{"compound": "tetragonal ScHfP₂", "space_group": "I4₁/amd", "method": "r2SCAN+rVV10", "magnetic moment [μB/atom]": 0.0}
{"compound": "tetragonal LiIn₄Al₃As₆Te₂", "space_group": "P-4m2", "method": "HSE06", "calculated band gap [eV]": 1.5}
{"compound": "tetragonal U₃Si", "measured": "density 15.3 g/cm³ (D0c type)", "method": "r2SCAN", "density [g/cm³]": 16.19, "energy above competing phases [meV/atom]": 6, "cohesive energy [eV/atom]": 5.52, "states at Fermi level [per eV per atom]": 1.56}
{"compound": "tetragonal Y₂V₂Si₃O₁₂", "space_group": "I4₁/acd", "method": "r2SCAN+U", "largest atomic moment [μB]": 1.55, "magnetisation [T]": 0.00, "lead of parallel spins over the best other order [meV per magnetic atom]": -1}
{"compound": "tetragonal SnGe₉(1 2 1) slab", "space_group": "I-4", "method": "r2SCAN+rVV10", "surface energy [J/m2]": 1.2}
{"compound": "tetragonal Be₄TeSe₃", "space_group": "I-42m", "method": "r2SCAN", "volume [Å³/atom]": 18}
{"compound": "Mn3TiN4", "space_group": "I4/mmm", "method": "r2SCAN", "density [g/cm³]": 5.93, "energy above competing phases [meV/atom]": 19, "cohesive energy [eV/atom]": 5.10, "states at Fermi level [per eV per atom]": 0.31}
{"compound": "Sb2Si2As8Te3Se3", "space_group": "P1", "method": "r2SCAN+rVV10", "calculated least direct gap [eV]": 0.91}
{"compound": "cubic Pd₃B₂", "space_group": "Ia-3", "method": "r2SCAN", "volume [Å³/atom]": 13}
{"compound": "BeAs2O6", "space_group": "C2", "system": "(201) surface", "method": "r2SCAN", "surface energy [J/m2]": 0.7}
{"compound": "tetragonal Ta₆Ni₁₆Ga₄Ge₃(1 1 0) slab", "space_group": "I4/mmm", "system": "spin-unpolarized", "method": "r2SCAN", "work function [eV]": 4.7}
{"compound": "monoclinic Hg₂CdTeSeS", "space_group": "Cc", "method": "r2SCAN", "magnetic moment [μB/atom]": 0.0}
{"compound": "triclinic HfTa₉O₂₅", "space_group": "P-1", "method": "r2SCAN", "remark": "the magnetic order is undecided", "magnetic moment [μB/atom]": 0.0}
{"compound": "tetragonal TiMo₂Au(2 1 1) slab", "space_group": "P4₂/mmc", "method": "r2SCAN", "work function [eV]": 4.2}
{"compound": "TiO2", "space_group": "I4/mmm", "measured": "TiO2 (phase not stated): formation enthalpy -218 kcal/mol (298 K)", "method": "HSE06", "formation energy [eV/atom]": -3.2}
{"compound": "tetragonal Nb₅Ge₃", "method": "PBEsol", "formation energy [eV/atom]": -0.6}